Calculations on a (100)-oriented tetragonal Ge2 Pt2 Sr1 surface in I4/mmm with PBE yield a specific surface energy of 0.71 J m-2.

With VASP (PBEsol with hybrid band edges), we obtain for CuI:Li ([Li] = 10^18 cm⁻³, growth temperature 350 °C, anion share 1) a log10 hole carrier concentration (cm-3) of 19.48 and an acceptor level E_A of 0.150 eV.

Calculations on trigonal C3 Hg2 Nb4 in P3̄m1 with r2SCAN+rVV10 yield a crystallographic density D_x of 10.47 g/cm³, an E_coh per atom of 6.25 eV atom⁻¹ and a DOS at E_F of 0.412 per eV per atom.

With VASP (PBEsol), we obtain for lithium-doped ZnO with a dopant concentration of 10^15 cm⁻³, annealed at 750 °C after growth at 1000 °C, an anion share of 1 and a hydrogen partial pressure of 10^−1 bar (remark: hydrogen from H2 or its compound with the anion, whichever gives it the lower chemical potential) an acceptor level E_A of 0.234 eV.

With HSE06, with the vacuum from r2SCAN+rVV10, we obtain for a (101)-oriented tetragonal F2 Te1 Th1 surface in P4/nmm an ionization energy I from DFT-HSE06 of 6.42 eV and an EA (HSE06, most stable surface) of 3.82 eV.

Calculations on a (112̄0)-oriented rhombohedral Mg4 O12 Pb3 Ti1 surface in R3 with r2SCAN+rVV10 yield an E_vac − E_VBM (semilocal DFT) of 7.58 eV and a χ (semilocal DFT) of 5.71 eV.

When La1 Pt1 (Cmcm) is measured, the formation enthalpy is -199 kJ/mol (298 K, high temperature calorimetry). With PBE, we obtain for cubic La1 Pt1 in Fm3̄m a formation energy of -1.13 eV atom⁻¹.

Calculations on rhombohedral Ca1 Hg2 O4 Sr1 in R3̄m with r2SCAN yield a V/N of 18.7 A^3/atom.

Calculations on a (111)-oriented cubic La1 Na1 Pd2 surface in Fm3̄m with r2SCAN yield a work function of 2.94 eV.

With a learned potential, on a structure that the potential relaxed and DFT didn't, we obtain for orthorhombic Ge1 La1 Sb3 Ti3 in Fmmm a volume of the MLFF-optimized structure without DFT optimization of 21.67 A^3/atom, a ΔE_f with both energy and relaxation from an ML potential instead of DFT of -0.761 eV atom⁻¹ and a MLIP energy above competing phases (MLIP-relaxed structure, no DFT relaxation) of 53 meV atom⁻¹.

With r2SCAN+D4, we obtain for CdP2H6Br2 in Cmcm a formation energy of -0.33 eV atom⁻¹.

Calculations on CsRbNa4O3 in I4mm (metal: Na) with r2SCAN yield a reduction potential vs. Na of 0.52 V, a Q_red (first step, Na uptake) of 34 mAh/g, an anodic limit vs. Na of 1.39 V and a Q_ox (first step, Na extraction) of 75 mAh/g.